Ge2 Mg1 Os1 [Cmcm]; r2SCAN; net magnetic moment μ 0.0 μ_B/atom
Na$_2$Fe$_3$F$_8$ [R$\bar{3}$m]; r2SCAN+U; enthalpy of formation -2.6 eV/atom
Rb$_2$LiCuCl$_6$ [Fm$\bar{3}$m]; r2SCAN+rVV10; enthalpy of formation -1.6 eV/atom
YPdSi [Pnma]; r2SCAN; density ρ 6.58 g/cm^3; formation energy ΔE$_{cp}$ relative to the most competing phases 22 meV atom⁻¹; cohesive energy (E$_{coh}$) 5.33 eV/atom; Fermi-level density of states 0.46 per eV per atom
Sm2Mo2C3 [C2/m]; r2SCAN; enthalpy of formation -0.4 eV/atom
YFe$_2$H$_6$ [F$\bar{4}$3m]; r2SCAN; density ρ 4.85 g/cm^3; formation energy ΔE$_{cp}$ relative to the most competing phases 94 meV atom⁻¹; cohesive energy (E$_{coh}$) 3.30 eV/atom
kotoite-type Co$_3$(BO$_3$)$_2$; r2SCAN+U; density ρ 4.66 g/cm^3; formation energy ΔE$_{cp}$ relative to the most competing phases 10 meV atom⁻¹
Ca$_3$N$_2$ [R$\bar{3}$c]; r2SCAN+rVV10; net magnetic moment μ 0.0 μ_B/atom